We ran optPBE-vdW on a Zn atom occupying an Al lattice site (site 2 of 2) in Al2B4N5As [R3, no. 146] (site fraction 1/8) (remark: doubtful: it includes the strain energy of another functional's geometry) and found that its substitution energy E_sub is 3.48 eV.
When a W atom occupying a Mo lattice site (next to 4 Nb and 4 Ta) in ordered Ta0.25Nb0.75Mo [Pmmm, no. 47] (site fraction 1/16) is calculated with PBEsol, the substitution energy E_sub is 0.17 eV.
We ran MACE-MPA-0+D3(BJ) (machine-learned potential) on a Ge atom occupying an Al lattice site in NbTiAlO6 [Cc, no. 9] (site fraction 1/4) and found that its substitution energy E_sub is 3.14 eV.
We ran PBEsol on Pt substituting for Fe in Sc3FeC3 [Cmcm] (1 in 4) and found that its substitution energy E_sub is 0.29 eV.
When Pd substituting for Ge in D019 Fe3Ge [P63/mmc] (1 in 6) is calculated with r²SCAN, the substitution energy E_sub is 0.54 eV.
When a Ge atom occupying a Ga lattice site in AlGaLa [P63/mmc, no. 194] (site fraction 1/8) is calculated with LDA (remark: doubtful: it includes the strain energy of another functional's geometry), the substitution energy E_sub is -0.57 eV.
We ran BEEF-vdW on F substituting for O (4-fold site) in FeCu3O6 [Cmmm] (1 in 18) (remark: not the ground state; doubtful: it includes the strain energy of another functional's geometry) and found that its substitution energy E_sub is -1.60 eV.
We ran LDA on a Cl atom occupying a Te lattice site (site 1 of 5) in Hg5CdSeTe5 [P1, no. 1] (site fraction 1/10) (remark: doubtful: it includes the strain energy of another functional's geometry) and found that its substitution energy E_sub is -0.29 eV.
When a Zr atom occupying a Pt lattice site (next to 3 Pt and 3 Te) in mitrofanovite Pt3Te4 (site fraction 1/12) is calculated with r²SCAN, the substitution energy E_sub is -1.06 eV.
We ran SevenNet-0 (machine-learned potential) on a Ti atom occupying a vanadium lattice site (site 2 of 2) in InV4C2As [P-6m2, no. 187] (site fraction 1/16) and found that its substitution energy E_sub is -0.82 eV.
We ran PET-OMat-S (machine-learned potential) on a Nb atom occupying a Ru lattice site in Ru2B3 [P63/mmc, no. 194] (site fraction 1/16) and found that its substitution energy E_sub is 0.64 eV.
When Ag substituting for Cd in CdBi2 [I4122] (1 in 8) is calculated with PBEsol, the substitution energy E_sub is 0.55 eV.
We ran PET-OMat-S (machine-learned potential) on Al substituting for Sn in CrRu2Sn [R-3m] (1 in 8) and found that its substitution energy E_sub is -1.04 eV.
When O substituting for Se (3-fold site) in laitakarite (Bi4Se3) [R-3m] (1 in 12) is calculated with r2SCAN+D4, the substitution energy E_sub is -0.49 eV.
When a P atom occupying a Ge lattice site (next to 4 Si) in ordered Sn0.25Si0.25Ge0.5 [P-4m2, no. 115] (site fraction 1/16) is calculated with r²SCAN (remark: doubtful), the substitution energy E_sub is 0.33 eV.
We ran SevenNet-l3i5 (machine-learned potential) on an O atom occupying a N lattice site (site 1 of 3) in Zr4Hf2CN5 [Pmmm, no. 47] (site fraction 1/20) and found that its substitution energy E_sub is -1.22 eV.
We ran r2SCAN+rVV10 on an I atom occupying a Se lattice site in V2Se [P4/nmm, no. 129] (site fraction 1/8) and found that its substitution energy E_sub is 1.55 eV.
We ran r²SCAN on a Mo atom occupying a Nb lattice site in Nb2Ta6Ti [P-3m1, no. 164] (site fraction 1/8) and found that its substitution energy E_sub is -0.31 eV.
When a Cu atom occupying a Mn lattice site in MnMoV2 [P4/mmm, no. 123] (site fraction 1/8) is calculated with HSE06, the substitution energy E_sub is -0.71 eV.
When a Sc atom occupying an As lattice site in Cu3AsS4 [P-43m, no. 215] (site fraction 1/4) is calculated with SevenNet-l3i5 (machine-learned potential), the substitution energy E_sub is -3.79 eV.
When an Al atom occupying a Ga lattice site in GaMo3Se3 [P63/m, no. 176] (site fraction 1/4) is calculated with PBEsol, the substitution energy E_sub is 0.55 eV.
When a Zn atom occupying a Ni lattice site in NiTi3 [Pm-3n, no. 223] (site fraction 1/8) is calculated with rev-vdW-DF2 (remark: doubtful: it includes the strain energy of another functional's geometry), the substitution energy E_sub is 0.28 eV.
We ran r²SCAN on a Sc atom occupying a Mn lattice site in hexagonal Mn3Ge (site fraction 1/18) and found that its substitution energy E_sub is 0.59 eV.
We ran PBEsol on a Ga atom occupying a Zn lattice site in ordered Mg0.5Cd0.25Zn0.25O [P-4m2, no. 115] (site fraction 1/8) and found that its substitution energy E_sub is -0.80 eV.